{"compound": "HgInTeCl₃", "space_group": "P2₁/m", "method": "optB86b-vdW", "magnetic moment [μB/atom]": 0.00}
{"compound": "YIr4Cd", "space_group": "F-43m", "method": "PBE", "magnetic moment [μB/atom]": 0.00}
{"compound": "Rb₂TeS₄", "space_group": "C2/m", "method": "r²SCAN+rVV10", "magnetic moment [μB/atom]": 0.00}
{"compound": "NaSrHg2", "space_group": "P4/mmm", "method": "r2SCAN", "magnetic moment [μB/atom]": 0.00}
{"compound": "LuPdPb", "space_group": "P6̄2m", "method": "PBE", "magnetic moment [μB/atom]": 0.00}
{"compound": "SrPt₂Zn₃", "space_group": "P6/mmm", "method": "r2SCAN", "magnetic moment [μB/atom]": 0.00}
{"compound": "Na₂LiNbSe₄", "space_group": "C2", "method": "r²SCAN+rVV10", "magnetic moment [μB/atom]": 0.00}
{"compound": "Li₂UO₄", "space_group": "C2/m", "method": "r2SCAN", "magnetic moment [μB/atom]": 0.00}
{"compound": "PtCd₂", "space_group": "Fm3̄m", "method": "r2SCAN", "magnetic moment [μB/atom]": 0.00}
{"compound": "Sn₇P₄Br₄", "space_group": "C2/m", "method": "r2SCAN", "magnetic moment [μB/atom]": 0.00}
{"compound": "Nb₅S", "space_group": "Amm2", "method": "PBE", "magnetic moment [μB/atom]": 0.00}
{"compound": "Mg₂HfTl", "space_group": "P4/mmm", "method": "r2SCAN", "magnetic moment [μB/atom]": 0.00}
{"compound": "Ti2CO", "space_group": "P63/mmc", "method": "r2SCAN", "magnetic moment [μB/atom]": 0.00}
{"compound": "TaOs₂Zn", "space_group": "Fm3̄m", "method": "r2SCAN", "magnetic moment [μB/atom]": 0.00}
{"compound": "PbBiHg₂F₇", "space_group": "Cmcm", "method": "HSE06", "magnetic moment [μB/atom]": 0.00}
{"compound": "α-P₄S₄", "method": "r²SCAN+rVV10", "magnetic moment [μB/atom]": 0.00}